Task: estimate the evGW0@r2SCAN result for ZrGeO4 in P4/nbm, no. 125.
Answer: calculated smallest direct gap 5.818 eV

Task: estimate the DD-r2SCANH result for SrZnSi2O6 in R-3, no. 148 (on the lattice of SrZnC2O6).
Answer: calculated smallest direct gap 8.261 eV

Q: What does HSE give for C4Si in R3m, no. 160 (-2.4% uniaxial strain along [0001])?
A: The calculated smallest direct gap is 4.547 eV.

Q: What does MN15 give for Cd5ZnS2Te4 in Cm, no. 8 (-1.5% biaxial strain in the (001) plane)?
A: The calculated smallest direct gap is 2.322 eV.